Relaxed structures from a DFT study of Zn on Al's site next to a vacancy of N in AlN (P63mc)

They can include metastable forms and reference structures, such as a clean host or a free molecule. Learned potentials proposed many of the starting structures, and made any amorphous part.

A periodic cell (Al79N79Zn, charge -2), relaxed in HSE06:
159
Lattice="-12.4285 0 0 6.2142 -5.3817 9.9579 -1.5536 13.4542 0" pbc="T T T"
Al -3.078 1.747 0.006
Al -12.422 1.764 0.001
Al -1.556 4.48 0.003
Al -12.457 7.219 0.007
Al -10.902 9.888 0
Al -4.613 9.896 0.006
Al -6.215 12.56 0.002
Al -1.713 10.006 0.108
Al -3.047 12.346 0.101
N -10.924 -0.925 1.948
N -7.783 -0.897 1.905
N -4.679 -0.896 1.91
N -9.325 1.79 1.903
N -6.219 1.791 1.899
N -3.118 1.8 1.911
N -0.01 1.799 1.911
N -10.875 4.481 1.896
N -7.767 4.482 1.89
N -4.665 4.472 1.886
N -1.558 4.484 1.905
N -9.321 7.171 1.894
N -6.211 7.174 1.889
N -3.11 7.162 1.893
N 0.005 7.161 1.907
N -10.878 9.854 1.907
N -7.779 9.869 1.89
N -4.661 9.869 1.913
N -1.609 -0.861 2.013
N -1.55 9.794 2.018
Al -10.891 0.858 2.457
Al -7.778 0.892 2.486
Al -4.666 0.896 2.496
Al -1.563 0.912 2.514
Al -9.323 3.58 2.481
Al -6.219 3.583 2.484
Al -3.111 3.587 2.489
Al 0 3.583 2.488
Al -10.871 6.272 2.485
Al -7.767 6.277 2.472
Al -4.657 6.265 2.464
Al -1.553 6.279 2.491
Al -3.119 8.95 2.518
Al -9.327 8.97 2.482
Al -6.219 8.981 2.463
Al 0.012 8.951 2.516
Al -1.591 11.636 2.466
Al -10.92 11.662 2.462
Al -7.788 11.662 2.487
Al -4.683 11.663 2.522
N -4.641 6.262 4.348
N -6.218 8.992 4.35
N -9.319 -1.805 4.392
N -6.222 -1.791 4.391
N -3.129 -1.792 4.418
N -0.018 -1.804 4.41
N -7.767 0.899 4.391
N -4.669 0.904 4.403
N -1.557 0.919 4.421
N 1.551 0.901 4.387
N -9.317 3.593 4.383
N -6.219 3.591 4.381
N -3.109 3.591 4.392
N 0.002 3.594 4.392
N -7.755 6.283 4.361
N -1.546 6.276 4.39
N 1.565 6.275 4.384
N -9.315 8.962 4.382
N -3.123 8.956 4.41
N 0.021 8.957 4.42
Al -6.184 7.193 4.908
Al -7.777 -0.899 4.976
Al -4.675 -0.894 4.993
Al -1.559 -0.894 4.969
Al 1.545 -0.906 4.951
Al -9.326 1.794 4.968
Al -6.223 1.807 4.993
Al -3.113 1.801 4.993
Al 0.006 1.799 4.983
Al -7.766 4.502 4.982
Al -4.667 4.486 4.977
Al -1.553 4.485 4.985
Al 1.559 4.486 4.979
Al -9.302 7.17 4.98
Al -3.107 7.166 4.983
Al 0.012 7.168 4.987
Al -7.769 9.863 4.975
Al -4.669 9.864 4.987
Al -1.553 9.857 4.968
Al 1.57 9.859 4.994
N -6.109 7.236 6.746
N -6.217 -3.589 6.868
N -3.09 -3.567 6.874
N 0.012 -3.594 6.878
N 3.135 -3.606 6.9
N -7.767 -0.893 6.88
N -4.671 -0.886 6.894
N -1.553 -0.887 6.88
N 1.563 -0.903 6.872
N -6.224 1.822 6.896
N -3.115 1.799 6.89
N 0.007 1.8 6.887
N 3.111 1.796 6.866
N -7.772 4.522 6.873
N -4.669 4.482 6.867
N -1.553 4.483 6.887
N 1.557 4.485 6.872
N -9.29 7.156 6.87
N -3.079 7.176 6.868
N 0.015 7.169 6.877
Al -6.22 -1.805 7.478
Al -3.106 -1.786 7.473
Al 0.002 -1.797 7.451
Al 3.115 -1.807 7.467
Al -7.77 0.902 7.471
Al -4.676 0.912 7.48
Al -1.553 0.904 7.465
Al 1.562 0.893 7.46
Al -6.241 3.637 7.512
Al -3.12 3.598 7.479
Al 0.01 3.597 7.482
Al 3.119 3.6 7.467
Al -4.647 6.287 7.471
Al -1.543 6.283 7.48
Al 1.578 6.282 7.472
Al -7.631 6.364 7.488
Al 3.14 8.924 7.513
Al -6.2 8.978 7.474
Al -3.104 8.968 7.462
Al 0.013 8.962 7.469
N -4.648 -4.354 9.327
N 3.083 3.533 9.344
N -4.556 6.227 9.325
N 1.512 6.289 9.348
N 4.682 -4.578 9.413
N -1.547 -4.477 9.365
N 1.556 -4.482 9.372
N -6.233 -1.793 9.376
N -3.098 -1.765 9.372
N 0 -1.797 9.358
N 3.117 -1.82 9.37
N -4.683 0.914 9.377
N -1.551 0.905 9.366
N 1.551 0.875 9.363
N 4.657 0.89 9.371
N -3.117 3.576 9.373
N 0.009 3.598 9.38
N -6.291 3.651 9.411
N -1.544 6.287 9.375
Zn -6.392 7.079 9.724
Al -1.547 -0.89 9.948
Al 1.558 -0.92 9.944
Al 0.008 1.802 9.945
Al 3.104 1.782 9.95
Al -1.562 4.492 9.948
Al -3.112 -3.584 9.951
Al 0.001 -3.591 9.952
Al -4.672 -0.897 9.951
Al -3.114 1.795 9.953
Al -3.121 7.174 9.954

A periodic cell (Al79N79Zn, charge +2), relaxed in HSE06:
159
Lattice="-12.4285 0 0 6.2142 -5.3817 9.9579 -1.5536 13.4542 0" pbc="T T T"
Al -9.315 1.806 0.017
Al -6.223 1.787 0.002
Al -10.864 4.486 0.013
Al -7.782 4.478 0.018
Al -12.423 7.173 0.01
Al -6.237 7.173 0.007
Al -9.312 12.553 0.001
Al -3.117 12.586 0.01
Al -3.121 6.775 0.135
Zn -4.925 10.026 0.109
Al -1.218 10.08 0.136
N -10.882 -0.908 1.89
N -7.766 -0.907 1.899
N -4.651 -0.9 1.897
N -1.551 -0.894 1.904
N -9.321 1.799 1.94
N -6.209 1.791 1.901
N -3.107 1.799 1.896
N -0.003 1.794 1.895
N -10.868 4.483 1.934
N -7.776 4.479 1.941
N -4.658 4.497 1.89
N -1.558 4.497 1.885
N -9.321 7.183 1.894
N -6.21 7.176 1.902
N -3.104 7.177 1.902
N -0.006 7.181 1.897
N -10.883 9.864 1.891
N -7.759 9.861 1.894
N -1.553 9.865 1.904
N -4.641 9.858 2.022
Al -10.888 0.89 2.479
Al -7.753 0.883 2.479
Al -4.655 0.892 2.489
Al -1.56 0.902 2.49
Al -9.323 3.586 2.525
Al -6.204 3.578 2.481
Al -3.109 3.585 2.487
Al -0.011 3.581 2.476
Al -10.869 6.294 2.476
Al -7.77 6.294 2.479
Al -4.692 6.274 2.525
Al -1.527 6.271 2.521
Al -9.313 8.976 2.489
Al -6.215 8.965 2.52
Al -3.111 8.973 2.525
Al 0.023 8.956 2.524
Al -10.872 11.661 2.491
Al -7.757 11.656 2.486
Al -4.655 11.671 2.522
Al -1.568 11.692 2.526
N -9.323 -1.792 4.39
N -6.206 -1.797 4.389
N -3.104 -1.784 4.413
N -0.008 -1.8 4.403
N -7.75 0.88 4.38
N -4.658 0.895 4.39
N -1.558 0.895 4.386
N 1.534 0.875 4.375
N -6.191 3.583 4.379
N -3.11 3.586 4.383
N -0.027 3.582 4.368
N -7.76 6.305 4.376
N -4.658 6.282 4.404
N -1.555 6.281 4.395
N 1.544 6.311 4.369
N -9.322 8.981 4.384
N -6.216 8.971 4.412
N -3.092 8.96 4.407
N -0.003 8.981 4.398
N -9.326 3.589 4.542
Al -9.324 1.697 4.913
Al -7.688 4.535 4.914
Al 1.462 4.54 4.915
Al -7.757 -0.916 4.975
Al -4.659 -0.896 4.987
Al -1.56 -0.891 4.997
Al 1.547 -0.915 4.986
Al -6.202 1.786 4.972
Al -3.107 1.79 4.979
Al -0.014 1.787 4.969
Al -4.645 4.483 4.984
Al -1.571 4.483 4.98
Al -9.321 7.194 4.968
Al -6.208 7.193 4.994
Al -3.104 7.177 5.005
Al -0.009 7.193 4.989
Al -7.766 9.87 4.986
Al -4.656 9.872 4.981
Al -1.556 9.867 5.005
Al 1.558 9.871 4.987
N 3.102 1.77 6.848
Al 3.093 3.595 6.754
N -7.751 4.5 6.849
N 1.519 4.507 6.836
N -6.213 -3.585 6.885
N -3.102 -3.585 6.884
N -0.003 -3.587 6.894
N 3.108 -3.587 6.883
N -7.767 -0.897 6.881
N -4.66 -0.894 6.888
N -1.554 -0.895 6.89
N 1.55 -0.901 6.885
N -6.218 1.797 6.88
N -3.108 1.792 6.882
N 0 1.788 6.863
N -4.664 4.484 6.881
N -1.561 4.488 6.867
N -9.315 7.181 6.861
N -6.213 7.177 6.891
N -3.108 7.175 6.895
N -0.007 7.183 6.872
Al -7.763 0.894 7.44
Al 1.537 0.893 7.444
Al -6.212 3.585 7.444
Al -7.774 6.296 7.446
Al -6.206 -1.794 7.465
Al -3.107 -1.793 7.474
Al -0.011 -1.796 7.473
Al 3.107 -1.797 7.463
Al -4.657 0.894 7.47
Al -1.556 0.894 7.474
Al -3.104 3.585 7.459
Al -0.016 3.579 7.456
Al -4.659 6.279 7.469
Al -1.55 6.278 7.47
Al 1.555 6.302 7.458
Al -6.208 8.982 7.464
Al -3.111 8.971 7.48
Al -0.001 8.974 7.473
Al 3.109 8.975 7.468
N -0.081 3.52 9.316
N 1.57 6.393 9.317
N -4.65 -4.462 9.372
N -1.562 -4.488 9.385
N 1.547 -4.462 9.369
N 4.673 -4.465 9.368
N -6.196 -1.791 9.371
N -3.11 -1.793 9.384
N -0.024 -1.802 9.378
N 3.106 -1.783 9.369
N -4.67 0.899 9.378
N -1.56 0.877 9.38
N 1.535 0.879 9.353
N 4.664 0.896 9.353
N -6.216 3.586 9.355
N -3.114 3.577 9.358
N -7.762 6.307 9.355
N -4.666 6.273 9.373
N -1.546 6.274 9.37
Al 4.686 -0.945 9.949
Al -1.567 4.473 9.949
Al -6.209 -3.583 9.955
Al 3.108 -3.59 9.955
Al 1.521 -0.951 9.952
Al -3.105 1.789 9.953
Al -4.61 4.486 9.955
Al -6.181 7.229 9.952
Al -0.002 7.206 9.951

A periodic cell (Al79N79Zn, charge +1, net moment 1 μB), relaxed in HSE06:
159
Lattice="-12.4285 0 0 6.2142 -5.3817 9.9579 -1.5536 13.4542 0" pbc="T T T"
Al -9.319 1.796 0.006
Al -6.217 1.793 0.001
Al -10.869 4.485 0.003
Al -7.776 4.479 0.008
Al -4.669 4.465 0
Al -12.422 7.173 0.004
Al -6.232 7.175 0.003
Al -10.856 9.871 0.001
Al -9.314 12.555 -0.001
Al -3.116 12.577 0.005
Al -3.11 7.015 0.057
Zn -4.792 9.945 0.064
Al -1.418 9.951 0.059
N -10.878 -0.904 1.896
N -7.765 -0.903 1.9
N -4.653 -0.899 1.9
N -1.55 -0.895 1.902
N -9.321 1.794 1.917
N -6.211 1.793 1.902
N -3.106 1.797 1.897
N 0 1.795 1.897
N -10.871 4.485 1.913
N -7.771 4.481 1.919
N -4.658 4.492 1.896
N -1.555 4.491 1.892
N -9.32 7.18 1.896
N -6.211 7.174 1.901
N -3.103 7.179 1.898
N -0.002 7.179 1.896
N -10.878 9.865 1.897
N -7.761 9.862 1.898
N -1.554 9.862 1.9
N -4.644 9.859 2.025
Al -10.881 0.892 2.481
Al -7.759 0.889 2.481
Al -4.656 0.893 2.487
Al -1.556 0.899 2.488
Al -9.322 3.586 2.502
Al -6.208 3.584 2.483
Al -3.107 3.586 2.487
Al -0.004 3.585 2.479
Al -10.87 6.286 2.48
Al -7.767 6.286 2.481
Al -4.675 6.278 2.505
Al -1.539 6.274 2.502
Al -9.315 8.974 2.487
Al -6.212 8.966 2.51
Al -3.108 8.971 2.521
Al 0.014 8.964 2.505
Al -10.872 11.66 2.49
Al -7.759 11.657 2.487
Al -4.655 11.664 2.511
Al -1.561 11.675 2.505
N -9.321 -1.793 4.39
N -6.209 -1.795 4.39
N -3.104 -1.784 4.409
N -0.002 -1.798 4.395
N -7.76 0.89 4.386
N -4.659 0.898 4.39
N -1.555 0.897 4.386
N 1.546 0.887 4.381
N -9.324 3.588 4.449
N -6.204 3.587 4.385
N -3.108 3.587 4.385
N -0.012 3.586 4.377
N -7.764 6.289 4.382
N -4.657 6.282 4.396
N -1.554 6.28 4.387
N 1.55 6.294 4.377
N -9.322 8.976 4.385
N -6.219 8.967 4.409
N -3.091 8.961 4.41
N 0 8.976 4.391
Al -9.323 1.751 4.933
Al -7.734 4.507 4.933
Al 1.512 4.51 4.935
Al -7.761 -0.907 4.975
Al -4.659 -0.896 4.984
Al -1.555 -0.893 4.989
Al 1.551 -0.906 4.98
Al -6.207 1.79 4.971
Al -3.106 1.792 4.978
Al -0.007 1.79 4.968
Al -4.652 4.486 4.978
Al -1.562 4.485 4.975
Al -9.32 7.187 4.968
Al -6.211 7.183 4.986
Al -3.103 7.175 4.996
Al -0.006 7.185 4.98
Al -7.767 9.868 4.984
Al -4.657 9.868 4.973
Al -1.551 9.867 4.997
Al 1.557 9.868 4.982
N -6.213 -3.585 6.883
N -3.104 -3.588 6.88
N 0.001 -3.585 6.89
N 3.108 -3.588 6.88
N -7.767 -0.896 6.879
N -4.661 -0.894 6.885
N -1.552 -0.896 6.886
N 1.554 -0.898 6.882
N -6.216 1.796 6.878
N -3.106 1.795 6.88
N 0.001 1.788 6.863
N 3.105 1.778 6.866
N -7.756 4.495 6.866
N -4.663 4.485 6.878
N -1.56 4.489 6.866
N 1.53 4.5 6.857
N -9.315 7.18 6.862
N -6.213 7.173 6.886
N -3.107 7.174 6.89
N -0.006 7.181 6.868
Al 3.097 3.594 7.077
Al -6.21 -1.794 7.467
Al -3.106 -1.795 7.468
Al -0.004 -1.794 7.473
Al 3.107 -1.797 7.465
Al -7.757 0.891 7.454
Al -4.656 0.896 7.468
Al -1.555 0.895 7.471
Al 1.536 0.891 7.455
Al -6.205 3.583 7.455
Al -3.105 3.589 7.464
Al -0.02 3.578 7.464
Al -7.772 6.297 7.457
Al -4.658 6.279 7.471
Al -1.55 6.278 7.47
Al 1.553 6.304 7.465
Al -6.21 8.975 7.464
Al -3.108 8.971 7.473
Al 0 8.971 7.473
Al 3.109 8.973 7.469
N -0.079 3.525 9.321
N 1.568 6.382 9.322
N -4.658 -4.48 9.37
N -1.556 -4.485 9.376
N 1.548 -4.469 9.37
N 4.672 -4.469 9.368
N -6.207 -1.787 9.371
N -3.11 -1.797 9.375
N -0.006 -1.791 9.375
N 3.107 -1.787 9.368
N -4.665 0.899 9.372
N -1.56 0.88 9.373
N 1.551 0.9 9.359
N 4.662 0.902 9.359
N -6.22 3.586 9.359
N -3.12 3.585 9.363
N -7.772 6.281 9.361
N -4.663 6.277 9.371
N -1.548 6.276 9.369
Al -6.21 -3.582 9.955
Al 3.109 -3.589 9.955
Al 4.668 -0.918 9.955
Al -3.104 1.794 9.953
Al -1.559 4.477 9.952
Al -6.2 7.193 9.957
Al 0.004 7.19 9.954

A periodic cell (Al79N79Zn), relaxed in HSE06:
159
Lattice="-12.4285 0 0 6.2142 -5.3817 9.9579 -1.5536 13.4542 0" pbc="T T T"
Al -6.214 1.794 0.001
Al -7.773 4.479 0.001
Al -4.662 4.485 0.001
Al -12.427 7.176 0.001
Al -6.229 7.178 0
Al -3.112 7.161 0.004
Al -10.874 9.87 0.001
Al -1.543 9.879 0.005
Al -12.429 12.559 -0.001
Al -3.117 12.569 0
N -10.878 -0.9 1.899
N -7.767 -0.898 1.902
N -4.657 -0.898 1.902
N -1.551 -0.893 1.901
N -9.322 1.792 1.902
N -6.214 1.795 1.904
N -3.107 1.797 1.899
N 0.002 1.797 1.9
N -10.874 4.486 1.9
N -7.77 4.481 1.904
N -4.66 4.49 1.9
N -1.555 4.489 1.896
N -9.321 7.176 1.899
N -6.216 7.171 1.902
N -3.104 7.185 1.888
N 0 7.177 1.897
N -10.878 9.866 1.899
N -7.765 9.865 1.901
N -1.559 9.86 1.89
N -4.644 9.857 2.011
Al -10.877 0.896 2.486
Al -7.767 0.895 2.488
Al -4.659 0.894 2.486
Al -1.554 0.898 2.486
Al -9.323 3.586 2.488
Al -6.214 3.589 2.489
Al -3.108 3.588 2.487
Al 0 3.59 2.486
Al -10.872 6.28 2.486
Al -7.768 6.279 2.487
Al -4.666 6.284 2.49
Al -1.551 6.28 2.487
Al -9.317 8.973 2.485
Al -6.206 8.971 2.493
Al -3.11 8.972 2.517
Al 0.002 8.969 2.49
Al -10.874 11.661 2.489
Al -7.761 11.658 2.486
Al -4.657 11.653 2.493
Al -1.56 11.663 2.489
N -9.322 -1.792 4.39
N -6.214 -1.792 4.391
N -3.106 -1.784 4.402
N 0 -1.796 4.389
N -7.77 0.899 4.393
N -4.662 0.9 4.39
N -1.555 0.899 4.386
N 1.554 0.896 4.388
N -9.324 3.588 4.397
N -6.216 3.591 4.393
N -3.109 3.589 4.386
N -0.002 3.59 4.385
N -7.768 6.276 4.39
N -4.658 6.282 4.39
N -1.555 6.28 4.382
N 1.552 6.281 4.385
N -9.323 8.973 4.385
N -6.223 8.964 4.402
N -3.092 8.961 4.413
N 0 8.973 4.385
Al -7.767 -0.898 4.977
Al -4.66 -0.895 4.979
Al -1.555 -0.895 4.981
Al 1.552 -0.899 4.978
Al -9.324 1.791 4.97
Al -6.213 1.794 4.976
Al -3.107 1.795 4.977
Al -0.003 1.794 4.972
Al -7.768 4.488 4.97
Al -4.659 4.487 4.978
Al -1.556 4.486 4.975
Al 1.546 4.49 4.971
Al -9.321 7.18 4.972
Al -6.215 7.177 4.98
Al -3.104 7.173 4.99
Al -0.003 7.178 4.976
Al -7.769 9.867 4.979
Al -4.66 9.867 4.964
Al -1.549 9.866 4.991
Al 1.554 9.867 4.978
N -6.215 -3.584 6.88
N -3.107 -3.589 6.875
N 0.003 -3.585 6.887
N 3.106 -3.587 6.879
N -7.77 -0.893 6.88
N -4.662 -0.894 6.882
N -1.552 -0.897 6.881
N 1.554 -0.895 6.88
N -6.216 1.796 6.879
N -3.107 1.796 6.879
N -0.001 1.788 6.865
N 3.104 1.799 6.89
N -7.774 4.484 6.89
N -4.665 4.485 6.879
N -1.558 4.488 6.867
N 1.55 4.487 6.88
N -9.316 7.181 6.865
N -6.215 7.171 6.883
N -3.107 7.172 6.887
N -0.005 7.178 6.868
Al 3.096 3.594 7.408
Al -6.214 -1.792 7.467
Al -3.107 -1.796 7.463
Al -0.001 -1.793 7.472
Al 3.106 -1.794 7.468
Al -7.764 0.897 7.464
Al -4.658 0.898 7.467
Al -1.554 0.897 7.469
Al 1.541 0.897 7.464
Al -6.212 3.586 7.465
Al -3.105 3.591 7.469
Al -0.013 3.581 7.474
Al -7.774 6.289 7.464
Al -4.661 6.279 7.471
Al -1.55 6.277 7.471
Al 1.554 6.294 7.474
Al -6.214 8.972 7.462
Al -3.108 8.97 7.467
Al 0 8.967 7.474
Al 3.108 8.971 7.469
N -0.065 3.532 9.332
N 1.57 6.363 9.332
N -4.663 -4.486 9.367
N -1.555 -4.485 9.37
N 1.549 -4.477 9.372
N 4.671 -4.468 9.368
N -6.214 -1.784 9.369
N -3.111 -1.799 9.368
N 0 -1.79 9.372
N 3.106 -1.788 9.368
N -4.664 0.901 9.368
N -1.562 0.881 9.369
N 1.555 0.907 9.365
N 4.655 0.91 9.366
N -6.228 3.588 9.366
N -3.119 3.59 9.369
N -7.776 6.273 9.365
N -4.664 6.28 9.371
N -1.55 6.277 9.37
Zn 1.609 4.453 9.949
Al -6.212 -3.581 9.956
Al -3.108 -3.591 9.956
Al 3.107 -3.589 9.955
Al -4.659 -0.894 9.955
Al 4.659 -0.898 9.957
Al -3.105 1.796 9.955
Al -1.541 4.478 9.954
Al -3.101 7.173 9.957
Al 0.014 7.169 9.955

A periodic cell (Al79N79Zn), relaxed in HSE06:
159
Lattice="-12.4285 0 0 6.2142 -5.3817 9.9579 -1.5536 13.4542 0" pbc="T T T"
Al -12.419 1.805 0.001
Al -10.876 4.482 -0.001
Al -7.766 4.482 0.001
Al -12.427 7.175 0
Al -9.317 7.169 0.003
Al -10.861 9.868 0
Al -4.663 9.867 0.002
Al -1.548 9.852 0.004
Al -6.215 12.56 0.001
Al -3.118 12.57 0.006
N -7.77 -0.9 1.901
N -4.657 -0.898 1.899
N -1.547 -0.905 1.89
N -9.325 1.792 1.904
N -6.214 1.791 1.9
N -3.104 1.79 1.898
N -0.003 1.798 1.903
N -10.876 4.486 1.903
N -7.766 4.483 1.905
N -4.659 4.483 1.899
N -1.555 4.488 1.899
N -9.319 7.172 1.905
N -6.213 7.175 1.9
N -3.106 7.179 1.896
N 0 7.18 1.9
N -10.873 9.862 1.902
N -7.767 9.865 1.899
N -4.661 9.867 1.898
N -1.556 9.875 1.888
N -10.891 -0.907 2.013
Al -10.879 0.889 2.494
Al -7.773 0.893 2.486
Al -4.661 0.896 2.488
Al -1.547 0.899 2.49
Al -9.323 3.583 2.487
Al -6.214 3.584 2.486
Al -3.105 3.586 2.486
Al -0.001 3.588 2.489
Al -10.875 6.279 2.489
Al -7.766 6.276 2.489
Al -4.659 6.277 2.485
Al -1.553 6.28 2.488
Al -9.321 8.969 2.488
Al -6.216 8.969 2.486
Al -3.11 8.97 2.488
Al 0.005 8.974 2.49
Al -10.883 11.661 2.493
Al -7.771 11.662 2.485
Al -4.663 11.658 2.49
Al -1.55 11.662 2.517
N -9.313 -1.8 4.403
N -6.212 -1.792 4.385
N -3.107 -1.792 4.386
N -0.015 -1.803 4.413
N -7.768 0.898 4.391
N -4.66 0.897 4.389
N -1.553 0.893 4.389
N 1.552 0.908 4.404
N -9.32 3.591 4.393
N -6.214 3.587 4.389
N -3.105 3.585 4.385
N -0.002 3.59 4.391
N -7.765 6.279 4.397
N -4.658 6.278 4.385
N -1.552 6.279 4.387
N 1.554 6.28 4.393
N -9.321 8.967 4.39
N -6.212 8.971 4.386
N -3.106 8.969 4.382
N -0.003 8.971 4.39
Al -7.766 -0.898 4.979
Al -4.661 -0.897 4.979
Al -1.558 -0.898 4.991
Al 1.553 -0.898 4.964
Al -9.321 1.794 4.979
Al -6.214 1.791 4.976
Al -3.106 1.792 4.978
Al -0.001 1.795 4.982
Al -7.765 4.482 4.969
Al -4.657 4.482 4.972
Al -1.555 4.486 4.978
Al 1.552 4.484 4.976
Al -9.321 7.177 4.97
Al -6.206 7.179 4.971
Al -3.105 7.176 4.975
Al -0.002 7.177 4.978
Al -7.767 9.87 4.972
Al -4.658 9.868 4.976
Al -1.557 9.863 4.99
Al 1.554 9.867 4.981
N -6.219 -3.584 6.865
N -3.102 -3.586 6.869
N 0.001 -3.593 6.887
N 3.108 -3.592 6.883
N -7.766 -0.894 6.88
N -4.66 -0.898 6.88
N -1.556 -0.897 6.887
N 1.554 -0.897 6.876
N -6.213 1.795 6.879
N -3.106 1.791 6.878
N -0.002 1.795 6.883
N 3.11 1.799 6.883
N -7.764 4.489 6.89
N -4.658 4.477 6.864
N -1.554 4.486 6.879
N 1.555 4.485 6.879
N -9.315 7.174 6.89
N -6.21 7.177 6.879
N -3.102 7.178 6.867
N 0.004 7.174 6.88
Al -7.756 6.284 7.408
Al -6.214 -1.793 7.47
Al -3.107 -1.798 7.475
Al 0.001 -1.795 7.467
Al 3.107 -1.792 7.462
Al -7.766 0.898 7.467
Al -4.658 0.895 7.468
Al -1.554 0.896 7.473
Al 1.553 0.895 7.462
Al -6.201 3.586 7.463
Al -3.107 3.586 7.469
Al -0.003 3.588 7.468
Al 3.103 3.588 7.465
Al -4.648 6.271 7.474
Al -1.556 6.28 7.47
Al 1.551 6.276 7.465
Al -6.214 8.983 7.475
Al -3.111 8.967 7.472
Al 0 8.968 7.471
Al 3.113 8.979 7.465
N -4.677 -4.402 9.333
N -4.595 6.222 9.332
N -1.557 -4.487 9.37
N 1.557 -4.485 9.371
N 4.668 -4.491 9.365
N -6.225 -1.779 9.369
N -3.103 -1.788 9.374
N 0.002 -1.796 9.369
N 3.108 -1.794 9.366
N -4.661 0.899 9.37
N -1.549 0.894 9.373
N 1.556 0.9 9.367
N 4.66 0.905 9.369
N -6.216 3.597 9.365
N -3.099 3.57 9.369
N 0.004 3.589 9.369
N 3.112 3.601 9.366
N -1.541 6.279 9.369
N 1.568 6.278 9.366
Al -3.121 -3.596 9.956
Al -0.005 -3.592 9.956
Al 3.107 -3.586 9.957
Al 1.554 -0.898 9.955
Al 4.658 -0.891 9.957
Al 0.001 1.793 9.956
Al 3.108 1.794 9.956
Al -1.556 4.484 9.955
Zn -6.27 7.142 9.95
Al -3.119 7.167 9.955

A periodic cell (Al79N79Zn, charge -1, net moment 1 μB), relaxed in HSE06:
159
Lattice="-12.4285 0 0 6.2142 -5.3817 9.9579 -1.5536 13.4542 0" pbc="T T T"
Al -12.422 1.78 0
Al -3.09 1.764 0.003
Al -1.556 4.484 0.001
Al -12.447 7.202 0.003
Al -4.644 9.878 0.002
Al -6.214 12.558 0.001
Al -1.639 9.948 0.054
Al -3.07 12.441 0.052
N -7.778 -0.899 1.902
N -4.667 -0.898 1.904
N -9.326 1.79 1.903
N -6.217 1.79 1.9
N -3.11 1.793 1.905
N -0.007 1.797 1.907
N -10.877 4.483 1.899
N -7.767 4.482 1.897
N -4.662 4.476 1.892
N -1.556 4.485 1.902
N -9.321 7.171 1.899
N -6.212 7.174 1.894
N -3.108 7.171 1.894
N 0.001 7.172 1.904
N -10.876 9.858 1.904
N -7.774 9.867 1.894
N -4.66 9.868 1.903
N -10.909 -0.917 1.975
N -1.575 -0.885 1.955
N -1.553 9.838 1.956
Al -10.885 0.873 2.475
Al -7.776 0.892 2.485
Al -4.664 0.895 2.492
Al -1.555 0.902 2.502
Al -9.323 3.581 2.483
Al -6.217 3.583 2.485
Al -3.108 3.585 2.487
Al -0.001 3.584 2.488
Al -10.874 6.276 2.486
Al -7.767 6.276 2.48
Al -4.657 6.271 2.474
Al -1.553 6.279 2.489
Al -9.325 8.969 2.484
Al -6.217 8.975 2.474
Al -3.113 8.961 2.502
Al 0.006 8.964 2.502
Al -10.902 11.661 2.477
Al -7.78 11.661 2.485
Al -4.671 11.661 2.505
Al -1.568 11.65 2.504
N -9.317 -1.803 4.397
N -6.217 -1.792 4.388
N -3.118 -1.791 4.402
N -0.015 -1.803 4.417
N -7.767 0.898 4.391
N -4.665 0.9 4.396
N -1.556 0.905 4.405
N 1.552 0.903 4.395
N -9.318 3.592 4.388
N -6.218 3.589 4.385
N -3.107 3.587 4.388
N 0 3.591 4.391
N -7.759 6.282 4.377
N -4.648 6.27 4.365
N -1.548 6.277 4.388
N 1.56 6.277 4.389
N -9.318 8.963 4.386
N -6.214 8.982 4.367
N -3.113 8.963 4.396
N 0.009 8.964 4.405
Al -6.194 7.187 4.938
Al -7.772 -0.899 4.977
Al -4.668 -0.896 4.986
Al -1.559 -0.896 4.983
Al 1.551 -0.902 4.962
Al -9.323 1.794 4.974
Al -6.219 1.8 4.985
Al -3.11 1.796 4.985
Al 0.003 1.796 4.982
Al -7.766 4.494 4.976
Al -4.663 4.484 4.974
Al -1.554 4.485 4.981
Al 1.555 4.484 4.977
Al -9.31 7.172 4.976
Al -3.104 7.171 4.977
Al 0.006 7.172 4.982
Al -7.768 9.866 4.973
Al -4.662 9.867 4.98
Al -1.554 9.859 4.982
Al 1.563 9.862 4.987
N -6.156 7.208 6.807
N -6.218 -3.588 6.867
N -3.095 -3.575 6.87
N 0.008 -3.594 6.884
N 3.123 -3.601 6.892
N -7.767 -0.894 6.88
N -4.666 -0.892 6.887
N -1.554 -0.892 6.885
N 1.559 -0.901 6.876
N -6.22 1.81 6.889
N -3.111 1.795 6.884
N 0.002 1.796 6.885
N 3.11 1.798 6.874
N -7.769 4.51 6.882
N -4.665 4.48 6.866
N -1.554 4.483 6.882
N 1.555 4.484 6.875
N -9.299 7.162 6.88
N -3.089 7.177 6.867
N 0.011 7.171 6.878
Al -6.218 -1.8 7.474
Al -3.108 -1.791 7.474
Al 0.002 -1.796 7.46
Al 3.112 -1.802 7.466
Al -7.769 0.9 7.469
Al -4.669 0.904 7.474
Al -1.554 0.9 7.469
Al 1.558 0.894 7.462
Al -6.225 3.613 7.489
Al -3.115 3.592 7.473
Al 0.003 3.591 7.474
Al 3.111 3.595 7.466
Al -7.688 6.327 7.453
Al -4.645 6.28 7.469
Al -1.548 6.281 7.474
Al 1.566 6.277 7.469
Al 3.127 8.948 7.491
Al -6.205 8.982 7.471
Al -3.107 8.968 7.467
Al 0.007 8.964 7.471
N -4.663 -4.383 9.327
N -4.58 6.226 9.326
N 4.678 -4.551 9.392
N -1.553 -4.483 9.367
N 1.556 -4.486 9.372
N -6.23 -1.79 9.372
N -3.103 -1.778 9.373
N 0.001 -1.797 9.364
N 3.114 -1.813 9.37
N -4.677 0.909 9.374
N -1.552 0.899 9.37
N 1.554 0.886 9.366
N 4.657 0.896 9.37
N -6.266 3.633 9.391
N -3.113 3.574 9.371
N 0.003 3.591 9.373
N 3.094 3.565 9.355
N -1.545 6.282 9.372
N 1.537 6.28 9.356
Zn -6.336 7.107 9.847
Al 1.557 -0.911 9.95
Al -3.119 -3.592 9.953
Al -0.002 -3.593 9.954
Al -4.67 -0.898 9.954
Al -1.551 -0.897 9.953
Al -3.111 1.791 9.956
Al 0.003 1.796 9.951
Al 3.105 1.789 9.952
Al -4.672 4.497 9.957
Al -1.562 4.487 9.951
Al -3.122 7.17 9.953
